First-principles data

formula & space group & system & functional & result \\
\hline
KBiF4 & P4/mmm & - & M11-L & orientationally averaged effective hole mass (harmonic average) 2.345 m0 \\
hexagonal Sb$_2$Te & - & (10-10)-plane biaxial strain: -0.75% & r²SCAN+D3(BJ) & D(E) averaged from about 0.2 eV below to about 0.2 eV above E$_F$ 0.075 states/eV per atom; energy difference ΔE with respect to the unstrained lattice 0.643 meV/atom; mean in-plane stress (negative in compression) -0.417 GPa \\
rhombohedral In$_2$LaNaBr$_6$ & R3 & - & PBEsol & formation energy from the elements -1.45 eV atom⁻¹ \\
tetragonal ordered Mg$_{0.5}$Cd$_{0.5}$Se & P-4m2 & - & GLLB-SC & theoretical bandgap 2.75 eV \\